Calculated properties

r²SCAN+rVV10 predicts that Cs2Cu2Cl5 in P4/mmm has an E_form of -1.47 eV per atom.

r²SCAN+rVV10 predicts that ScSn2TaO6 in R3m, #160 has an E_form of -2.58 eV per atom.